DFT-r2SCAN run on Cd1 Hg1 N8 P4 in P-4, No. 81, species: N2 finished: ΔE for N2 release = 0.56 eV per molecule, relative mass loss Δm/m0 for the first N2 release step = 3.4 %